Calculated properties

With r²SCAN+rVV10, we obtain for Bi(0001) on NaF(001) (rock salt structure) an equilibrium interfacial distance d$_0$ of 3.25 Å.

With r²SCAN+rVV10, we obtain for the α-cristobalite-type SiO$_2$(111)/Ag(001) interface an equilibrium interfacial distance d$_0$ of 2.67 Å.

With r²SCAN+rVV10, we obtain for the LiF(110)/Pb(001) interface an equilibrium interfacial distance d$_0$ of 2.95 Å.

With r²SCAN+rVV10, we obtain for the α-cristobalite-type SiO$_2$(111)/Re(0001) interface an equilibrium interfacial distance d$_0$ of 2.75 Å.